Computed values

CrBO3 in R-3c by PBEsol (remark: without LO-TO splitting) -> highest optical phonon frequency at Γ 1244 cm⁻¹
YFeNi$_3$B in P6/mmm, No. 191 by PBE -> formation energy from the elements -0.39 eV atom⁻¹
B2 TaRu by optB88-vdW -> formation energy from the elements -0.30 eV atom⁻¹
RbBF$_4$ in P4/mbm, No. 127 by PET-MAD-S 1.6 (machine-learned potential) -> lowest zone-center optical phonon frequency (negative if imaginary) -818.9 cm⁻¹
Li2InSb in P4/mmm, +2.4% biaxial strain in the (001) plane by SCAN (remark: doubtful) -> mean Fermi speed 9.890 10⁵ m/s
Fe$_5$Mn$_3$ in Im$\bar{3}$m, No. 229 by MACE-MPA-0 (machine-learned potential) -> lowest zone-center optical phonon frequency (negative if imaginary) 87.76 cm⁻¹
InBPSb in Pmm2, No. 25 by PET-OMAD-S (machine-learned potential) -> volume 21.2 Å³/atom
CoAg$_3$ in P$\bar{6}$m2, No. 187 by MACE-MPA-0 (machine-learned potential) -> lowest zone-center optical phonon frequency (negative if imaginary) 45.89 cm⁻¹